DFT results

adsorbate-free Ru(0001), C atom (bonded to 2 H and 2 C; one of 2 alike) of intact adsorbed (benzene)(1,3-cyclohexadiene)ruthenium, surface coverage 0.99 nm⁻² / RPBE ΔSCF on r2SCAN+rVV10 geometries (remark: not checked against measurements; partly dissociated, with a bond stretched by over 18%; at best metastable, as a reacted form is lower; the hole is probably overscreened in this small cell; a charge-transfer final state, so the main line may lie higher) / core-level C 1s binding-energy shift (relative to C bonded to 2 H and 2 C in gaseous Ru(C6H6)(chd), after adding the adsorbate-free surface's work function) 0.09 eV
amorphous SiO₂ with 4.1 OH groups/nm², C atom (in C2H6HfO2; bonded to 3 H and O; 3.2 Å above the adsorbate-free surface's top heavy atom) of the adsorbed product of the step O-H* + O-Hf(OMe)3* → (O)2Hf(OMe)2* + MeOH (earlier: Hf(OMe)4 monomer binds at O-H and loses OMe as MeOH), surface coverage 0.69 nm⁻² / r2SCAN ΔSCF on r2SCAN+rVV10 geometries (remark: not checked against measurements; one small patch, and a learned potential made the glass; the surface is metastable, as it has a lower form; the product may have lower forms) / binding-energy shift of the C 1s photoemission line relative to C attached to 3 H and one O in gaseous tetramethoxyhafnium 0.35 eV / initial-state part of the C 1s shift (relative to C bonded to 3 H and O in gaseous Hf(OMe)4) 0.81 eV / final-state (screening) part of the C 1s shift (relative to C bonded to 3 H and O in gaseous Hf(OMe)4) -0.46 eV
hydroxylated monoclinic HfO₂ (1̄11) facet with 2.3 terminal OH and 2.3 μ-OH groups per nm², C atom (bonded to 3 H and N; one of 2 alike) of intact adsorbed HNMe2, surface coverage 0.76 nm⁻² / HSE06 ΔSCF on r2SCAN+rVV10 geometries (remark: not checked against measurements) / core-level C 1s binding-energy shift (relative to C bonded to 3 H and N in gaseous HNMe2) -0.76 eV
amorphous Al₂O₃ with 7.2 OH groups/nm², C atom (bonded to 3 H and C) of intact adsorbed Si(nPr)Cl3, surface coverage 0.90 nm⁻² / HSE06 ΔSCF on r2SCAN+rVV10 geometries (remark: not checked against measurements; one small patch, and a learned potential made the glass; the surface is metastable, as it has a lower form; at best metastable, as a reacted form is lower; a bond of the surface opens) / core-level C 1s binding-energy shift (relative to C bonded to 3 H and C in gaseous Si(nPr)Cl3) -1.01 eV
Si(100)-(2×1) with one OH and one H coadsorbed on each dimer in a non-alternating arrangement along the row, C atom (in C5H2F6O2; bonded to 2 C and O) of reacted hexafluoroacetylacetone (enol) (inserted into a surface Si-Si bond), surface coverage 0.85 nm⁻² / PBEsol ΔSCF on r2SCAN+rVV10 geometries (remark: not checked against measurements; other products may be lower; less sure, as electrons probably drifted into a level that the hole pulls down) / ΔE_B(C 1s) vs. C bonded to O and 2 C in Hhfac(g) (heavy-neighbor distances 1.23, 1.43 and 1.54 Å) -3.09 eV
O-covered Mo(110) (0.50 ML, threefold sites, 2×1), C atom (in C5MoO5; bonded to O and Mo, and to 3 Mo of the surface) of reacted Mo(CO)6 (split into C5MoO5 (on Mo and O) and CO (on Mo)), surface coverage 0.89 nm⁻² / PBEsol ΔSCF on r2SCAN+rVV10 geometries (remark: not checked against measurements; other products may be lower) / chemical shift ΔE_b of the C 1s photoelectron line after adding the work function of the surface without adsorbates, taking C attached to O and Mo in gas-phase Mo hexacarbonyl as zero -3.27 eV